a-SiO2 with a surface OH coverage of 4.1 per nm², reaction O-[C4H12NSi]* + HfCp(OMe)3 → O-Hf(C5H5)(OMe)2* + [C4H12NSi]OMe (HfCp(OMe)3 = (cyclopentadienyl)trimethoxohafnium) at a full inhibitor layer of bis(dimethylamino)dimethylsilane (bound by SiMe2(NMe2)2 + H* → SiC4H12N* + C2H7N; 2.1 per nm²), lateral cell area: 1.45 nm² / optB88-vdW//r2SCAN+rVV10 (remark: not checked against measurements; an unconfirmed saddle; one patch of a glass that a learned potential made; the slab has a lower form) / transition-state energy relative to the separated reactants 0.72 eV / Ea from the adsorbed state 1.76 eV